First-principles data

formula & space group & theory & lowest optical-branch frequency at the BZ center (negative for an imaginary mode) [1/cm] \\
\hline
trigonal CrTi$_2$N$_3$ & P$\bar{3}$m1 & PET-OMat-S (machine-learned potential) & 133.0 \\